Calculated properties

CoCuAgAl2 (space group Cmcm)
functional: DFT (PBEsol)
average bond length from Ag to its 12 closest atoms: 2.676 Å